When Sc2SiAs (I4_1/amd) is calculated with r2SCAN, the formation enthalpy is -1.2 eV/atom. When SrHf6N4S4 (P2/m) is calculated with r2SCAN, the magnetization M is 0.0 μB/atom. We ran HSE06 (on a learned potential's structures, which DFT didn't relax again where its forces were small, with any size correction from that potential's own relaxations, and in HSE06's lattice) on Mg3WO6 (R-3) (ion: Cu, by: interstitial, directions: 1) and found that its lowest barrier to long-range interstitial Cu migration with the HSE06 hybrid functional is 0.63 eV. We ran r2SCAN on Ti5Pt2C4 (R-3m) and found that its crystallographic density D_x is 8.69 g/cm^3, its energy above the lowest-energy combination of other phases is 61 meV per atom, its E_coh per atom is 6.85 eV/atom and its DOS(E_F) is 0.29 per eV per atom. We ran r2SCAN on Mo2AlGe2 (P4/mbm) and found that its crystallographic density D_x is 7.95 g/cm^3, its energy above the lowest-energy combination of other phases is 307 meV per atom, its E_coh per atom is 4.43 eV/atom and its DOS(E_F) is 0.53 per eV per atom. We ran DD-r²SCANH with spin-orbit coupling on Sr3Mg4ON4 (R-3m) and found that its DD-r2SCANH minimum direct gap minus fundamental gap is 0.09 eV. We ran optB86b-vdW on Ge2SeS (P21/m) and found that its exfoliation energy per unit area is 35.0 meV/Å^2. When a (102) slab of Y2RuIr (P4/mmm) is calculated with r2SCAN, the surface energy γ is 1.7 J/m^2. We ran r2SCAN on the (10-1) surface of MgTa2C3 (C2/m) and found that its work function φ is 4.3 eV. We ran RPBE on Ti2ZnN (Cmcm) (remark: −2.02 eV on another face) and found that its DFT (RPBE) adsorption energy for Cl* is -1.36 eV. We ran r2SCAN on LuScC (C2/m) and found that its shear modulus μ is 45 GPa and its modulus of elasticity is 113 GPa. We ran r2SCAN on Ta3CdP2S2 (P-6m2) and found that its area-weighted mean surface energy from the Wulff construction is 0.57 J/m^2, its area fraction of the dominant facet family in the Wulff shape is 75 %, its flatness of the equilibrium crystal habit is 5.86, its elongation of the equilibrium crystal shape is 1, its degree of sphericity of the equilibrium crystal habit is 0.58 and its energy of formation of a 5 nm nanocrystal is -0.843 eV/atom.